Relaxed structures from a DFT study of the reaction Sc(Me-amd)Cp2* → Sc(Me-amd)(Cp)* + (Cp)* on Al/Sc-terminated Al3Sc(111) precovered with 15.3 Al per nm²

They can include metastable forms and reference structures, such as a clean host or a free molecule. Learned potentials proposed many of the starting structures, and made any amorphous part.

A slab (Al115Sc28), relaxed in rev-vdW-DF2 with the first 56 atoms held:
143
Lattice="15.3199 0 0 -7.66 13.2674 0 0 0 32.5" pbc="T T F"
Sc 0 0 6
Al 7.66 0 6
Al 2.736 0.948 6
Al 10.396 0.948 6
Sc 5.471 1.895 6
Al 13.131 1.895 6
Al 0.547 2.843 6
Al 8.207 2.843 6
Al 3.283 3.791 6
Sc 10.943 3.791 6
Al -1.641 4.738 6
Al 6.019 4.738 6
Sc 1.094 5.686 6
Al 8.754 5.686 6
Al -3.83 6.634 6
Al 3.83 6.634 6
Al -1.094 7.581 6
Sc 6.566 7.581 6
Al 1.641 8.529 6
Al 9.301 8.529 6
Sc -3.283 9.477 6
Al 4.377 9.477 6
Al -0.547 10.424 6
Al 7.113 10.424 6
Al -5.471 11.372 6
Sc 2.189 11.372 6
Al -2.736 12.32 6
Al 4.924 12.32 6
Al 6.019 0.316 8.364
Al 13.678 0.316 8.364
Al 1.094 1.264 8.364
Sc 8.754 1.264 8.364
Al 3.83 2.211 8.364
Al 11.49 2.211 8.364
Sc -1.094 3.159 8.364
Al 6.566 3.159 8.364
Al 1.641 4.107 8.364
Al 9.301 4.107 8.364
Sc 4.377 5.054 8.364
Al 12.037 5.054 8.364
Al -0.547 6.002 8.364
Al 7.113 6.002 8.364
Al 2.189 6.95 8.364
Sc 9.848 6.95 8.364
Al -2.736 7.897 8.364
Al 4.924 7.897 8.364
Sc 0 8.845 8.364
Al 7.66 8.845 8.364
Al -4.924 9.793 8.364
Al 2.736 9.793 8.364
Al -2.189 10.74 8.364
Sc 5.471 10.74 8.364
Al 0.547 11.688 8.364
Al 8.207 11.688 8.364
Sc -4.377 12.636 8.364
Al 3.283 12.636 8.364
Al 4.396 0.634 10.742
Al -0.54 1.601 10.724
Sc 2.206 2.53 10.746
Al 4.927 3.488 10.742
Sc 7.661 4.423 10.744
Al 5.452 6.317 10.716
Al 8.225 7.258 10.715
Al -4.379 8.187 10.713
Sc 3.275 8.222 10.734
Al -1.644 9.141 10.721
Al 6.007 9.183 10.7
Sc 8.758 10.107 10.743
Al -3.83 11.062 10.722
Al 3.806 11.069 10.748
Al 6.556 12.002 10.715
Al -5.992 12.953 10.713
Sc 12.037 0.638 10.759
Al 7.132 1.577 10.757
Al 9.85 2.523 10.76
Al 12.61 3.472 10.765
Al 0.024 4.437 10.835
Al 10.41 5.349 10.755
Al 2.726 5.38 10.817
Sc -2.176 6.303 10.764
Al 0.551 7.242 10.819
Al 1.081 10.098 10.753
Sc -1.09 11.998 10.757
Al 1.637 12.965 10.762
Sc 6.569 7.633 12.956
Sc -3.344 9.44 13.011
Sc -7.621 13.26 12.979
Al 2.774 0.929 13.146
Sc 5.523 1.922 13.101
Al 13.197 1.87 13.138
Sc 10.967 3.742 13.137
Al 6.019 4.81 13.094
Al 11.467 6.607 13.146
Al 9.282 8.501 13.134
Al 1.639 8.559 13.142
Al 4.37 9.515 13.137
Al -0.61 10.365 13.135
Al 7.098 10.445 13.139
Al -5.465 11.394 13.145
Sc 2.12 11.396 13.121
Al 7.631 0.015 13.18
Al 10.392 0.921 13.22
Al 0.593 2.807 13.17
Al 8.238 2.876 13.177
Al 3.355 3.804 13.185
Al 8.749 5.713 13.176
Al 3.869 6.675 13.153
Al -2.753 12.289 13.181
Al 4.936 12.304 13.176
Al -1.642 4.7 13.294
Al -1.092 7.624 13.25
Sc 1.125 5.681 13.454
Al 13.795 0.258 15.431
Al 6.996 6.095 15.429
Al 5.037 8.112 15.447
Al 1.212 1.162 15.454
Al 3.925 1.678 15.546
Al -3.141 7.901 15.504
Al 7.625 8.91 15.49
Al -5.084 9.79 15.488
Al 3.04 9.91 15.501
Al -2.403 10.628 15.505
Al 8.209 11.686 15.495
Al 5.161 4.076 15.593
Al 9.094 4.453 15.614
Al 11.72 5.23 15.563
Al 0.407 10.588 15.64
Al 3.58 12.616 15.607
Al -1.744 13.208 15.599
Al 7.245 2.324 15.672
Al 12.559 2.634 15.682
Al -0.295 3.593 15.736
Al -1.031 6.218 15.69
Al 1.186 7.864 15.732
Al 10.054 2.019 15.79
Al 2.34 3.719 15.779
Al 3.329 6.192 15.845
Al 9.609 7.092 15.832
Al 5.634 10.81 15.815
Al -4.484 12.398 15.849
Al 0.93 13.119 15.803
Al -1.064 8.753 16.917
Al 1.062 5.574 17.209
